Calculated properties

Crystal	Space group	Case	Method	Remark	Result	experiment
WMoS4	Amm2	-	rev-vdW-DF2	-	volume 18.0 Å³/atom	-
Pb<sub>5</sub>Ru<sub>8</sub>O<sub>26</sub>	R-3m	-	r2SCAN	-	volume 13.5 Å³/atom	-
K<sub>12</sub>(AsO<sub>5</sub>)(AsO<sub>4</sub>)<sub>3</sub>	P1	-	HSE06	-	calculated band gap 5.00 eV	-
OsSb<sub>2</sub>Se	P2<sub>1</sub>/c	-	PBEsol	-	bulk modulus 107 GPa	-
SO<sub>3</sub>	P2<sub>1</sub>2<sub>1</sub>2<sub>1</sub>	ion: H, by: interstitial, directions: 3	HSE06 (on a learned potential's structures, which DFT didn't relax again where its forces were small, with any size correction from that potential's own relaxations, and in SCAN's lattice)	-	migration barrier for interstitial H in all three directions, by HSE06 0.20 eV	-
Ti<sub>3</sub>W<sub>2</sub>Pt<sub>2</sub>C<sub>4</sub>	R-3m	-	r2SCAN	-	density 12.28 g/cm³; energy above competing phases 68 meV/atom; cohesive energy 7.17 eV/atom; states at Fermi level 0.35 per eV per atom	-
Ga<sub>6</sub>SbIO<sub>14</sub>F<sub>2</sub>	C2/m	(010) surface	r²SCAN+rVV10	-	semilocal ionisation energy 8.20 eV; semilocal electron affinity 7.13 eV	-
Ni<sub>4</sub>GaSb<sub>3</sub>	Pmm2	-	r2SCAN	-	volume 16.3 Å³/atom	-
Ba<sub>3</sub>GaN<sub>3</sub>	Cmcm	(001) surface	r2SCAN	-	surface energy 0.45 J/m2	-
pyrochlore Lu<sub>2</sub>Ge<sub>2</sub>O<sub>7</sub>	-	-	r2SCAN	-	formation energy -2.82 eV/atom	-
RbK3AcBi3S8	R32	-	r²SCAN+rVV10	-	formation energy -1.25 eV/atom	-
Sc<sub>2</sub>TeS<sub>2</sub>	Immm	-	HSE06	-	calculated least direct gap 2.13 eV; calculated band gap with spin-orbit coupling 1.51 eV	-
ordered AlAs<sub>0.2</sub>P<sub>0.8</sub>	Cmc2<sub>1</sub>	(100) surface	r²SCAN+rVV10	-	surface energy 1.01 J/m2	-
Mg2TlSn2As5	P1	-	r2SCAN	-	volume 28.3 Å³/atom	-
HoAuO<sub>2</sub>	P6<sub>3</sub>/mmc	-	HSE06	4f levels left out	calculated least direct gap 3.60 eV	-
FeAl	P4/mmm	-	r2SCAN	-	shear modulus 57 GPa; Young's modulus 146 GPa	FeAl (ordered bcc, Pm-3m): Young's modulus = 263 GPa